We ran LDA on the (10-10) surface of CoPtCu4 (P-3m1) (6.7 Å film) and found that its total magnetic moment per atom is 0.28 Bohr magnetons per atom.